DFT results

[optB88-vdW//rev-vdW-DF2] the reaction CHCHCHCHCHO* + O* → CHCHCHCCHO* + OH* on Ir(111) (remark: not checked against measurements): reaction energy relative to isolated adsorbed species, without coadsorbate interactions = 0.06 eV
[LAK on r2SCAN geometries] In-Ga-Zn oxide (amorphous, 1:1:2 metal atomic ratio), O atom (bonded to 2 Ga and 1 Zn; 2.60 Å from the defect) at interstitial H (charge -1; as H on metal; nearest metals Zn at 1.7 Å, Zn at 1.8 Å, Ga at 2.2 Å, Zn at 2.9 Å and Zn at 3.1 Å) (remark: such values missed their lab check; a learned potential made the glass; usually not the lowest form at this charge; includes a lasting rearrangement of the glass): C_Q (e²qQ/h) of ¹⁷O = 5.21 MHz
[RPBE//rev-vdW-DF2] layer of I adatoms on the Al-terminated (110) surface of Al3Ta, surface cell area 1.4 nm² (remark: not checked against measurements): E_f per adsorbate at 6.5 nm⁻² (average, referenced to I2(g)) = -0.97 eV
[r2SCAN] divanadium nitride (#162), Ru hopping between interstitial positions: Bader charge of Ru in the lowest-energy configuration = -1.47 e, magnetic moment of the ruthenium atom in the minimum-energy configuration = 0.0 μB, ground-state relaxation volume = 18.4 Å3, minimum Ru-V distance in the ground state = 2.13 Å
[r2SCAN+rVV10] amorphous HfO2 with 6.7 OH per nm², hexafluoroacetylacetone (enol) adsorbed, 1.19 nm² cell (remark: one patch of a glass that a learned potential made): μ_cell(after adsorption) − μ_cell(before adsorption), positive for the positive end outward = 0.11 e Å, ZPE correction to E_ads = 0.03 eV, harmonic-limit adsorption entropy at 250 °C, 1 bar = -193 J/(mol K)
[HSE06] β-gallium oxide (#12), substitutional Li impurity at the Ga site (Li_{Ga}), Ga site surrounded by 4 O atoms averaging 1.84 Å away, m_tot(q = -1) = 1 μB, m_tot(q = -2) = 0 μB, q = -2 not in its ground-state configuration (remark: such barriers missed their lab check, and real ones can be far lower): classical thermal barrier for electron capture from the 1D configuration-coordinate model, starting charge state -1 = 0.20 eV, Marcus activation energy for electron capture by the defect in charge state -1 = 0.31 eV
[transition-state theory on r2SCAN+rVV10] bare Cu(111), reaction [C5H7O2]* + Hf(NEtMe)4 → NEtMe* + [C5H7O2]Hf(NEtMe)3* (Hf(NEtMe)4 = tetrakis(ethylmethylamido)hafnium) at a full inhibitor layer of acetylacetone (enol) (bound by Hacac → C5H7O2* + ½ H2; 2.7 per nm²), less one molecule per cell,, 1.48 nm² cell, gas at 10 Pa (remark: not checked against measurements; a product has no bond to the surface, and might desorb; from a constrained structure, not a true saddle; the product can fall back, so it assumes a further step that takes 1 s; with estimated vibrations): log10 of the net turnover frequency in s⁻¹ at 150 °C, neglecting competing reactions = 4.1, log10 of the net turnover frequency in s⁻¹ at 250 °C, neglecting competing reactions = 2.3, log10 of the net turnover frequency in s⁻¹ at 350 °C, neglecting competing reactions = -0.7
[RPBE//rev-vdW-DF2] an adlayer of CN on Si-terminated PtSi(011) (axes b < a < c), 1.58 nm² cell (remark: not checked against measurements; the surface itself rearranges; at best metastable in rev-vdW-DF2; a forced packing, past saturation; may be far too high, as forms that rebuild the surface were set aside): average formation energy per adsorbate at a coverage of 11.4 nm⁻², relative to gas-phase CH4, NH3 and H2 = 3.80 eV
[PBE0-D3(BJ)//ωB97X-D3(BJ)] the gas-phase dissociative electron attachment e⁻ + Et2S2 → CH3CHSSCH2CH3⁻ + H, parent molecule: diethyl disulfide (remark: not checked against measurements): thermodynamic threshold energy at 0 K = 2.37 eV
[r2SCAN] 3C-SiC:Ga (F-43m, 1.56% of C sites, [Ga] = 7.6×10²⁰ cm⁻³), non-SOC calculation, ordered array of neutral impurities, host at its undoped r2SCAN lattice constants (remark: not checked against measurements): calculated mean energy of the majority-spin Ga p level in the gap (above the valence band edge) = 0.88 eV, calculated bottom of the majority-spin Ga p level in the gap (above the valence band edge) = 0.51 eV, calculated top of the majority-spin Ga p level in the gap (above the valence band edge) = 1.14 eV, occupation of the majority-spin Ga-p level between the VBM and CBM = 100 %, share on Ga of the majority-spin Ga p level in the gap = 29 %
[B2GP-PLYP-D3(BJ)//ωB97X-D3(BJ)] the gas-phase dissociation Ta(O)H(OiPr)2 → TaH(OiPr)2 + O (remark: not checked against measurements; a ground state's spin is unsure): 0 K bond dissociation energy = 8.61 eV
[r2SCAN] 4H-silicon carbide, substitutional Cd impurity at the Si site (Cd_{Si}), 2b site, CN = 4 (C), d_avg = 1.89 Å (remark: this charge state isn't settled): net atomic charge of Cd from Bader analysis, defect charge state +1 = 0.81 e